Calculated properties

At the DFT-r2SCAN level, a neutral Sc-on-Y antisite (site 2 of 2) in YScInN3 (C2) (48-atom cell) shows a mean outward shift of the defect site's first shell of neighbours of -0.076 Å and a largest shift of a host atom of 0.080 Å.
At the DFT-r2SCAN level, Au8Ge (I4/mmm, #139) shows a volume of 17.6 Å³/atom.
At the MVS level, RbAgF2 (11-20) (R-3m, #166) (12.3 Å film) shows an ionization energy of 5.06 eV.
According to DFT-r2SCAN, the (110) surface of Mg2Au3Bi (P4/mmm) (4.7 Å film) has a surface energy of 0.66 J/m2.
According to PBEsol+DMFT, BiMnSe3 (P21/m) has a largest lasting moment of a d shell in the paramagnet of 3.345 μB and a largest instantaneous moment of a d shell of 3.563 μB.
According to DFT-PBEsol, a neutral Al-on-In antisite in InAlN2 (P3m1) (36-atom cell, from the pure elements) has a defect formation energy of -3.24 eV.
At the DFT-HSE06 level, a neutral arsenic monovacancy (site 1 of 2) in GaAl2N2As (P3m1, #156) (48-atom cell, from the pure elements) (remark: doubtful: it includes the strain energy of another functional's geometry) shows a defect formation energy of -0.47 eV.
At the DFT-PBEsol level, substitutional niobium on the bismuth site in SrBi2O6 (P-31m, #162) (16.7% Nb) (remark: doubtful: two programs disagree under PBEsol) shows a refractive index at 193 nm of 2.325.